Simulation summary

| Formula | Space group | System | Theory | Remark | Result | experimental value |
|---|---|---|---|---|---|---|
| N5 Sc4 Ti1 | I4/mmm | V_Sc⁰ center (site 2 of 2), relative to the pure elements, supercell of 50 atoms | DFT (r2SCAN) | - | formation enthalpy 5.8 eV | - |
| Al6 Cu1 Ni1 Rh4 | C2/m | - | DFT-PBEsol | - | volume 13 A^3/atom | - |
| C1 In1 Nb1 V1 | P-3m1 | Ga_In center, dopant: Ga, 25% | OFR2 | - | electronic DOS in a window of about ±0.4 eV centered on the Fermi energy 0.567 states/eV per atom | - |
| HfZrTi2N4 | P4/mmm | - | hybrid DFT (HSE06) | - | electronic DOS in a window of about ±0.4 eV centered on the Fermi energy 0.346 states/eV per atom | - |
| A15 Ti3Pt | - | Ir_Pt center, 1-in-8 replacement | DFT (LDA) | - | electronic DOS in a window of about ±0.4 eV centered on the Fermi energy 1.280 states/eV per atom | - |
| Hf1 P6 Zr5 | C2/m | - | r2SCAN+SOC | - | electronic DOS in a window of about ±0.4 eV centered on the Fermi energy 0.495 states/eV per atom | - |
| S4 Te1 Zr1 | C2/m | isolated sheet, 5 monolayers | r2SCAN+D3(BJ) | - | computed min. direct gap 1.130 eV | - |
| In1 Ni2 Y1 | P6_3/mmc | Ni_In⁰ center, supercell of 32 atoms | DFT (r2SCAN) | - | average outward displacement of the defect's nearest neighbors -0.153 angstrom; largest host-atom relaxation distance 0.161 angstrom | - |
| Al1 Co2 Fe1 | Fm-3m | Li_Co center, dopant: Li, 6.25% | DFT (r2SCAN) | - | cell length a 5.670 angstrom; average distance from the dopant site to its 8 nearest neighbors 2.480 angstrom; volume change per atom 0.703 % | - |
| Cr1 N4 Ti3 | Pmmm | V_N⁰ center (site 3 of 3), supercell of 32 atoms | DFT-PBEsol | - | average outward displacement of the defect's nearest neighbors 0.045 angstrom; largest host-atom relaxation distance 0.057 angstrom | - |
| Ni2 Pd1 Pt1 Sn4 | P4mm | - | vdW-DF2 | - | volume 22 A^3/atom | - |
| γ-gallium selenide | R3m | Ir_Ga center (site 2 of 2), 1-in-14 replacement | DFT (LDA) | - | total spin magnetic moment of the cell 1.998 μB; maximum spin magnetic moment on a single atom 0.829 μB | - |
| Al8 As1 Cd2 P5 Sb2 Se2 | Pm | - | hybrid DFT (HSE06) | - | calculated density 3.753 g/cc; mean nearest-neighbor separation 2.427 angstrom; cell length a 7.009 angstrom; cell parameter along the b axis 4.041 angstrom; c 16.91 angstrom; lattice angle β of the conventional cell 97.93 ° | - |
| Rb2 Te5 (001) surface | C2/m | 15.3 Å thick | vdW-DF2 | doubtful: it includes the strain energy of another functional's geometry | E_surf 0.2 J/m² | - |
| vysotskite (PdS) | P42/m | - | PBE0 | - | computed widest DOS gap near the Fermi level EF 1.542 eV; computed HOMO-LUMO energy gap ΔEHL 1.542 eV | band gap 1.6 eV (approximate, n-type) |
| Ti4Fe | I4/m | (110) surface, 15.0 Å film | DFT-PBEsol | - | work function Φ 3.8 eV | - |
| Al1 C1 Nb1 Zr1 (11-20) surface | P-6m2 | 4.8 Å thick | DFT (LDA) | doubtful: it includes the strain energy of another functional's geometry | E_surf 2.6 J/m² | - |
| Au1 O2 Y1 (10-10) surface | P6_3/mmc | 9.2 Å thick | DFT (LDA) | - | computed min. direct gap 2.752 eV | - |
| C1 Hf3 N2 Nb1 (100) surface | I4mm | 11.2 Å thick | DFT-PBEsol | - | E_surf 1.8 J/m² | - |
| Ba2Ag | - | (100) film, about 12 Å thick | DFT (r2SCAN) | - | electronic DOS in a window of about ±0.2 eV centered on the Fermi energy 0.901 states/eV per atom | - |
| Hf2 Mo1 Si2 (101) surface | P4/mbm | 11.4 Å thick | DFT-PBEsol | - | work function Φ 3.9 eV | - |
| Li1 O2 Rb1 Zn1 (110) surface | C2/m | 12.7 Å thick | DFT (r2SCAN) | - | E_surf 0.9 J/m² | - |
| La1 Pd6 Sc1 | P4/mmm | Sc_Pd⁰ center (next to 8 Pd and 4 Sc), supercell of 32 atoms | DFT (r2SCAN) | - | electronic DOS in a window of about ±0.4 eV centered on the Fermi energy 0.228 states/eV per atom | - |
| NbW2Mo4 | Fmmm | (100) surface, 4.7 Å film | DFT-PBEsol | - | electronic DOS in a window of about ±0.2 eV centered on the Fermi energy 0.972 states/eV per atom | - |